HSE06 hybrid DFT gives Mn7O8 (Fm-3m) a formation energy from the elements of -1.9 eV per atom.
r2SCAN+rVV10 predicts that Se2S7 (P3_121, no. 152) has a formation energy from the elements of 0.0 eV per atom.
r2SCAN+rVV10 predicts that VGaAl2 (I4/mmm, no. 139) has a formation energy from the elements of -0.2 eV per atom.
r2SCAN meta-GGA predicts that SrGa4O7 (C2/c, no. 15) has a formation energy from the elements of -2.3 eV per atom.
r2SCAN+rVV10 gives pyrochlore Y2Hf2O7 (Fd-3m, no. 227) a formation energy from the elements of -3.9 eV per atom.
r2SCAN meta-GGA predicts that fluor-topaz (Al2SiO4F2) has a formation energy from the elements of -3.4 eV per atom. Experiment gives it a formation enthalpy of -3084.5 kJ/mol (topaz, 298.15 K).
r2SCAN+rVV10 predicts that ZnGeSe3 (P222_1, no. 17) has a formation energy from the elements of -0.5 eV per atom.
r2SCAN meta-GGA gives Cu6GaGe (P4/mmm, no. 123) a formation energy from the elements of 0.0 eV per atom.
r2SCAN meta-GGA predicts that Sr2HfTaO6 (P2_1/c, no. 14) has a formation energy from the elements of -3.4 eV per atom.
r2SCAN meta-GGA predicts that MoO2 (Pbcn) has a formation energy from the elements of -2.1 eV per atom. Measurements on MoO2 (P21/c) find a formation enthalpy of -588 kJ/mol, or -2.03 eV/atom (298 K).
r2SCAN meta-GGA gives Mo6ZnGa5C3 (Cmc2_1, no. 36) a formation energy from the elements of -0.1 eV per atom.
r2SCAN+U predicts that KCuO2 (Cmcm, no. 63) has a formation energy from the elements of -1.1 eV per atom.